At the transition-state theory on rev-vdW-DF2//r²SCAN+rVV10 level, butanethiol adsorbed on a-SiO2 surface terminated by 4.1 Si-CH3 nm⁻² (surface cell area 1.45 nm²) (remark: not checked against measurements; one patch of a glass that a learned potential made; the slab may have a lower form) shows an Arrhenius activation energy of molecular desorption at 250 °C of 0.45 eV, a log10 of the molecular desorption rate constant in s⁻¹ at 150 °C of 11.4 and a log10 of the molecular desorption rate constant in s⁻¹ at 250 °C of 12.5.

According to transition-state theory on ωB97M-V//r²SCAN+rVV10, bis(ethylcyclopentadienyl)ruthenium adsorbed on a full inhibitor layer of (dimethylamino)trimethylsilane (bound by SiMe3(NMe2) + H* → SiC3H9* + C2H7N; 2.0 per nm²), less one molecule per cell, on OH/NH-covered β-Si3N4(0001), with 6.0 OH nm⁻² and 6.0 NH nm⁻² (surface cell area 1.50 nm²) (remark: not checked against measurements; the slab has a lower form; with estimated vibrations) has an Arrhenius activation energy of molecular desorption at 250 °C of 1.13 eV, a log10 of the molecular desorption rate constant in s⁻¹ at 150 °C of 4.8, a log10 of the molecular desorption rate constant in s⁻¹ at 250 °C of 7.4 and a log10 of the molecular desorption rate constant in s⁻¹ at 350 °C of 9.1.

At the transition-state theory on rev-vdW-DF2//r²SCAN+rVV10 level, methoxo(methyl)bis(methylcyclopentadienyl)hafnium adsorbed on a full inhibitor layer of butanethiol (bound by BuSH → C4H9* + S* + ½ H2; 2.7 per nm²) on bare W(110) (1.48 nm² cell) (remark: not checked against measurements; with estimated vibrations) shows an Arrhenius activation energy of molecular desorption at 250 °C of 0.70 eV, a log10 of the molecular desorption rate constant in s⁻¹ at 150 °C of 10.4, a log10 of the molecular desorption rate constant in s⁻¹ at 250 °C of 12.0 and a log10 of the molecular desorption rate constant in s⁻¹ at 350 °C of 13.1.